C1b MnPtSn; PBEsol; minimum optical phonon frequency ω_min at the Γ point (imaginary modes negative) 168.7 cm-1